Simulation summary

| Crystal | Symmetry | Case | Functional | Remark | Result |
|---|---|---|---|---|---|
| N dangling bond + H, backed by two Si, near the interface of Si3N4 on polar GaN faces | - | interface 1, GaN (0001) (Ga face)/amorphous Si3N4, d = 5.3 Å into the Si3N4 | HSE | one site in one model; shallow levels aren't counted; a lower structure may be missing; a form with H as a separate proton is probably lower | thermodynamically stable charge state for all Fermi levels in the GaN gap 0.00 e |
| amorphous InGaZnO4 generated with a cooling rate of 3 K/ps | - | Ga atom (neighbours O at 1.84, 1.87 and 1.89 Å; H at 1.52 Å; nearest metal Zn at 2.97 Å; 1.52 Å from the defect) at an O vacancy with one H 3.7 Å away (charge -1; as H on metal; the missing O was bonded to 1 In, 1 Ga and 2 Zn; the metals nearest to the vacant site are Ga at 1.2 Å, Ga at 1.7 Å, Ga at 2.8 Å, Zn at 3.0 Å and In at 3.3 Å) | HSE06 ΔSCF on r2SCAN geometries | not checked against measurements; a learned potential made the glass; it may ionize in a larger cell; metals trap two of the electrons, and in HSE06 such forms are almost never as stable as charge +1; without the cell's charged background, about 0.2 eV higher per unit of positive charge | Ga 2p XPS binding energy shift vs. the mean over Ga atoms in the defect-free film 0.04 eV |
| nitrogen-doped t-Hf0.5Zr0.5O2 (P42/nmc), anion-site dopant fraction 3.12%, compensating oxygen-vacancy fraction 1.56% of O sites | - | polar-phase (111) in-plane lattice, ε_∥ = -2%, this phase in its lowest-energy epitaxial orientation, single quasirandom Hf16Zr16O61N2 supercell | r2SCAN+rVV10 | not checked against measurements; the tetragonal cell is distorted, and is tetragonal only on average | one third of the trace of the optical dielectric tensor 5.01 |
| H_i near the HfO2/InP(001) interface with In termination | - | 4.5 Å into the InP from interface 2, the lower cation-terminated (001) face of InP against HfO2, bonded to 1 H at charge +1, bonded to 1 In at charge -1, Fermi level at the VBM of InP, against H2 molecules | HSE | one site in one model; the defect moves or rebonds away from this site; its depth differs with its charge; not checked against measurements | E_form(q = +1) -1.64 eV |
| antipolar orthorhombic (Pbca) ZrO2 with La on 6.25% of the cation sites and Ta on 6.25% of the cation sites | - | clamped to the polar phase's (001) plane at 0% biaxial strain, in its own lowest orientation, one quasi-random Zr28La2Ta2O64 cell | r2SCAN+rVV10 | not checked against measurements | total energy difference with respect to the Pca2_1 ferroelectric film -13.0 meV per formula unit |
| Re | P63/mmc | Ir migration by the vacancy mechanism, on Re's site, paired with a vacancy of Re | r²SCAN | - | Bader charge on Ir in the most stable configuration -0.81 e; magnetic moment of the iridium atom in the minimum-energy configuration 0 μB; defect relaxation volume in the ground state -5.6 Å^3; d_min(Ir-Re) in the lowest-energy configuration 2.71 Å |
| Zn on Se's site in free-standing monolayer 2H-WSe2 | - | - | rev-vdW-DF2 | such values missed their lab check | (-/2-) level relative to the valence band maximum 2.16 eV; (-/2-) level's depth below the conduction band minimum -0.56 eV; (-1/-2) charge transition level relative to the vacuum level -3.15 eV |
| AlRh | Pm-3m | Pt diffusing by the vacancy mechanism, substitutional on the Rh site, paired with V_Rh | PBEsol on r2SCAN geometries | not checked against measurements | vacancy–solute binding energy, positive for attraction 0.29 eV |
| Si–Si bond-breaking reaction in H2O solution between the NH2O⁻ anion and a corner Si(OH)-Si unit of the H-saturated Si10 cage representing a silicon (111) facet | - | 1 M etchant, 3 more waters treated explicitly, associative channel | ωB97M-V/C-PCM//B3LYP-D4 | this method missed its lab check; no saddle was found, so a constrained structure stands in for it | G(TS2) − G(separated reactants) for the Si–Si bond-breaking step at 25 °C -2.6 kJ mol⁻¹ |
| slab of Pca2_1 Hf0.5Zr0.5O2(111) in contact on both sides with the (111) surface of short-circuited rhodium electrodes | - | 6 cation planes thick, ordered alloy, fcc Rh strained to fit the film, abrupt single-domain model, polarization counted from cubic fluorite, with 1/2 O removed and 1/2 N added for each outermost cation at its top interface, at the bottom electrode | r2SCAN+rVV10 | this method missed its lab check; includes any change in the interface's bonding | n-type Schottky barrier for P away from the electrode relative to P toward it -0.19 eV; λ_eff -0.026 Å |
| the aqueous cleavage of the Si-O bond of Si(OH)2F-OH by water (helped by H3PO4) | - | 3 further explicit waters, etchant at 1 mol/L, associative path | ωB97M-V/SMD//B3LYP-D4 | this method missed its lab check | Gibbs free energy barrier at 25 °C (largest rise from the reactants or any preceding minimum) 56.0 kJ mol⁻¹; log₁₀(k_TST/s⁻¹) per bond (25 °C, [etchant] = 1 M) 3.0; common logarithm of the per-bond second-order rate constant k_2 in L mol⁻¹ s⁻¹ (Eyring theory, 25 °C, infinite dilution) 3.0 |
| C_Hf defect near the interface between amorphous HfO2 and the amorphous SiO2 beneath it | - | 0.1 Å into the amorphous SiO2 from interface 2, at a site bonded to 7 O, Fermi level at the VBM of amorphous HfO2, against graphite and hcp Hf | HSE | one site in one model; includes a wider rearrangement of the stack; not converged with the cell's size; a hybrid's energy for a metal is a doubtful reference; not checked against measurements | E_form(q = 0) 7.75 eV; E_form(q = -1) 12.42 eV; E_form(q = -2) 15.21 eV; E_form(q = -3) 20.51 eV; E_form(q = -4) 24.72 eV |